Q: What does r²SCAN give for YZr2B6 (#191)?
A: The electric field gradient Vzz at B is -0.30 ×10²¹ V/m², the boron electric field gradient (EFG) asymmetry parameter is 0.40, the size of the B NMR quadrupolar coupling CQ is 0.294 MHz and the highest pure quadrupole resonance frequency of boron is 0.151 MHz.